DFT results

Calculations on Ba₂PdIn₄Ga₃ intermetallic (P-4m2) with r2SCAN meta-GGA yield a unscreened plasma energy of free electrons of 4.01 eV, a least unscreened plasma energy over polarisations of 3.05 eV, a lowest plasmon of 11.14 eV, a plasmonic quality −ε1/ε2 at 633 nm of 0.28, a sunlight absorbed by an opaque piece of 38 % and a daylight through a 10 nm film of 21 %. Calculations on Sr₇Ge₃N₂ (Cmmm) with r2SCAN meta-GGA yield a mean interband ε2 from 800 to 2500 nm of 6.0. With r2SCAN meta-GGA, we obtain for MoPd12Ga3 (P4/mmm) a states at the Fermi level of 0.58 per eV per atom. With r²SCAN+U shifted to the HSE06 gap, we obtain for the radium manganese oxide RaMn₂O₄ (P2₁/m) an onset of direct absorption at 1 per μm of 3.92 eV, a calculated onset above band gap of 0.76 eV, an onset of direct absorption at 10 per μm of 4.85 eV, a direct absorption at 589 nm of 0.00 per μm and an efficiency of an ideal solar cell 0.5 μm thick by direct absorption of 0.8 %. Calculations on the indium chromium fluoride In₂CrF₅ (C2/m) with r²SCAN+U+rVV10 shifted to the HSE06 gap yield a refractive index at long wavelengths of 2.01, an electronic permittivity of 4.06, a refractive index at 589 nm of 2.15, a birefringence at long wavelengths of 0.212, a birefringence at 589 nm of 0.292 and an onset of direct absorption at 1 per μm of 2.65 eV. With r2SCAN meta-GGA, we obtain for HfTiMoNi intermetallic (F-43m) an interband ε2 (3 eV) of 26 and an interband ε2 (5 eV) of 9.7. Calculations on the sodium lead yttrium fluoride NaPbYF₆ (P4₂nm) with r2SCAN meta-GGA yield an electron mass (in the ab plane) of 1.2 m_e and an electron mass (along c) of 4.2 m_e. Calculations on the scandium chloride Sc₇Cl₁₂ (R3) with r2SCAN meta-GGA yield a bulk modulus of 33 GPa.